Calculated properties

formula  symmetry  case  functional  remark  result  lab value
orthorhombic RbKAu₂S₂  Amm2  substitutional Ag impurity at the Au site (Ag_{Au}), 6.25% Ag  DFT-HSE06  -  unit-cell edge length a 6.892 Å; lattice parameter b 6.557 Å; cell length c 8.054 Å; average nearest-neighbor distance at the 2-coordinate dopant site 2.359 Å; change in average atomic volume -0.416 %  -
V5Sn  Cmmm  -  AM05  doubtful: it includes the strain energy of another functional's geometry  formation energy from the elements -0.03 eV per atom  -
rhombohedral LaNiO₃  R3̄c  substitutional Bi impurity at the Ni site (Bi_{Ni}), 1 in 8  DFT-PBEsol  -  density of states within about 0.4 eV of the Fermi energy 0.336 states/eV per atom  -
orthorhombic NbRhPt₃  Cmcm  -  optB86b-vdW  doubtful: it includes the strain energy of another functional's geometry  formation energy from the elements -0.56 eV per atom  -
MAX-phase Mo₂GaC  -  substitutional Ru impurity at the Mo site (Ru_{Mo}), 1 in 16  DFT-PBEsol  -  ΔE_sub 0.81 eV  -
orthorhombic Fe₂Ir  Cmcm  (001)-oriented surface, 8.0 Å film  DFT-HSE06  not the ground state  density of states within about 0.2 eV of the Fermi energy 0.385 states/eV per atom; spin polarization ratio near the Fermi energy -16.28 %; highest spin magnetic moment among all atomic sites 3.336 μ_B  -
monoclinic LaAuS₂  C2/m  (010)-oriented surface, 9.2 Å film  r²SCAN+D3(BJ)  -  ionisation energy 5.37 eV  -
Zr3TiRh4  P4/mmm  Ta substituting for Zr (12-fold site), 1 in 12  DFT-r2SCAN  -  unit-cell edge length a 3.071 Å; cell length c 14.20 Å; average nearest-neighbor distance at the 12-coordinate dopant site 2.842 Å; change in average atomic volume -0.871 %  -
trigonal TiV₃In₂C₂  P3m1  neutral vanadium vacancy (Vac_{V}) (site 1 of 3), 32-atom cell, from the pure elements  DFT (LDA)  doubtful: it includes the strain energy of another functional's geometry  energy of formation 3.46 eV  -
hcp Al  -  Pb on a lattice site (Pb_{Al}), 1 in 48  AM05  -  density of states within about 0.4 eV of the Fermi energy 0.447 states/eV per atom  -
orthorhombic NiCu  Pnma  (100)-oriented surface, 10.5 Å film  DFT-PBEsol  doubtful  total magnetic moment per atom 0.14 μ_B/atom  -
cubic HfVF₆  Fm3̄m  substitutional Nb impurity at the vanadium site (Nb_{V}), 1 in 4  DFT-PBEsol  -  ΔE_sub 2.10 eV  -
monoclinic Cd₃HgSe₄  Pm  neutral Hg vacancy (V_{Hg}), 32-atom cell, from the pure elements  WC  doubtful: it includes the strain energy of another functional's geometry  energy of formation 2.63 eV  -
orthorhombic SnSiGe₂  Pmc2₁  (010)-oriented surface, 21.3 Å film, hydrogen-capped  HISS  -  ionisation energy 4.61 eV  -
tetragonal W₂B  I4/mcm  substitutional N impurity at the B site (N_{B}), 1 in 8  r²SCAN+SOC  -  ΔE_sub 3.09 eV  -
rhombohedral Sr₄AuN₂I  R3̄m  neutral Au vacancy (V_{Au}), 32-atom cell  HISS  doubtful  calculated highest occupied to lowest unoccupied eigenvalue gap 0.292 eV  -
Nb2NiGe2  C2/m  (100) surface, 8.6 Å film  DFT-r2SCAN  -  average nearest-neighbor distance 2.480 Å; distance between the top and bottom atomic planes of the slab 7.976 Å; min. internuclear distance 2.296 Å  -
orthorhombic YTeBr  Pmmn  -  r²SCAN+D3(BJ)  -  electron effective mass 1.08 m_e  -
Ti2Pd2InGa  P-6m2  -  DFT-HSE06  -  density of states within about 0.4 eV of the Fermi energy 0.501 states/eV per atom  -
monoclinic GaAl₆P₆Sb  Cm  substitutional Hg impurity at the Al site (Hg_{Al}) (site 4 of 6), 1 in 18  DFT-r2SCAN  -  ΔE_sub 1.23 eV  -
monoclinic In₂Ga₄SeS₅  Cm  -  HSE06+D3  -  calculated VBM–CBM gap 2.05 eV  -
monoclinic Pd₈Au₃  C2/m  substitutional Ag impurity at the Au site (Ag_{Au}) (next to 12 Pd), 1 in 9  MACE-MPA-0 (machine-learned potential)  -  ΔE_sub 0.14 eV  -
orthorhombic MgZnTe₂  Pna2₁  (100)-oriented surface, 11.4 Å film  HISS  -  electron affinity (EA) 3.03 eV  -
cubic Sc₂IrAl  Fm3̄m  neutral Ir vacancy (V_{Ir}), 32-atom cell  DFT-r2SCAN  -  mean radial displacement of the defect's first coordination shell (positive outward) -0.046 Å; maximum displacement of a host atom from its unrelaxed position 0.046 Å  -
tr6-CaSi₂  -  neutral Si vacancy (V_{Si}) (site 1 of 2), 24-atom cell  revTPSS  doubtful  density of states within about 0.4 eV of the Fermi energy 0.238 states/eV per atom  -
tetragonal La₂MoO₆  I4₁/acd  substitutional Pt impurity at the Mo site (Pt_{Mo}), 1 in 4  DFT-PBEsol  -  ΔE_sub 9.21 eV  -
CdGeAsP  P1  -  BEEF-vdW  -  density of states within about 0.4 eV of the Fermi energy 0.272 states/eV per atom  -
Ba2Se3  I41md  (110) surface, 8.6 Å film  rev-vdW-DF2  -  calculated VBM–CBM gap 1.55 eV  -
tetragonal WRuNi₂  P4/mmm  substitutional Pt impurity at the Ru site (Pt_{Ru}), 1 in 8  DFT-HSE06  -  density of states within about 0.4 eV of the Fermi energy 0.562 states/eV per atom  -
Sc2CdS4  Fd-3m  -  DFT-PBEsol  -  calculated VBM–CBM gap 0.79 eV  band gap 2.3 eV (spinel)
trigonal CsLiTiF₆  P312  (112̄0)-oriented surface, 10.6 Å film  N12-SX  -  electron affinity (EA) 3.73 eV  -
rhombohedral In₂PAs  R3m  -  DFT-r2SCAN  -  unit-cell edge length a 4.247 Å; cell length c 83.26 Å  -